First-principles data

Q: What does DFT (PBEsol) give for a Zn interstitial defect in InAs (in the q = +2 charge state) (remark: the host's gap nearly or wholly closes in this functional)?
A: The on-site IFC of Zn (softest axis) is 2.8 eV/Å², the on-site IFC of Zn (intermediate axis) is 3.3 eV/Å² and the largest eigenvalue of the on-site force-constant matrix of Zn is 3.3 eV/Å².